DFT results

r2SCAN with semicore states predicts that a Ga atom (bonded to 4 O at 1.80 to 1.89 Å) (the lower in coupling of 2 such) in low-density amorphous InGaZnO4 (5.24 g/cm³) (defect-free, quenched sample 2) (remark: such values missed their lab check; a learned potential made the glass; the sign means little, as η is near 1) has a ⁷¹Ga quadrupolar coupling constant C_Q of -19.2 MHz.